Simulation summary

formula & space group & theory & result \\
\hline
CsBS$_{2}$ & R-3c, rhombohedral & DFT-r2SCAN & volume per atom 31.2 A^3/atom \\
Hf$_{4}$N$_{5}$ (hafnium nitride) & C2/m, monoclinic & DFT-r2SCAN & bandwidth of hyperbolic dispersion 0.31 eV; C* value in CIELAB colour space 28; color coordinate L* 51; CIELAB a* 27; b* (yellowness/blueness) -5; smallest principal plasma frequency ħω_p 2.28 eV \\
Na$_{2}$SbAsSe$_{4}$ & P-1, triclinic & r2SCAN+rVV10 & volume per atom 26.6 A^3/atom \\
CaAgBi intermetallic & P6$_{3}$mc, hexagonal & a learned potential, quasi-harmonic to first order, on a structure that the potential relaxed and DFT didn't & direction-averaged linear CTE at 300 K (MLIP) 20.1 10⁻⁶/K; mean Grüneisen constant at 300 K using a machine-learned force field 1.95; thermal pressure coefficient αK_T at 300 K (MLIP) 3.04 MPa/K; linear thermal expansion coefficient along the a axis at 300 K from a machine-learning potential 13.7 10⁻⁶/K; linear thermal expansivity parallel to b at T = 300 K (machine-learned force field) 13.7 10⁻⁶/K; axial thermal expansivity (1/c)(dc/dT) at 300 K from an ML potential 32.8 10⁻⁶/K \\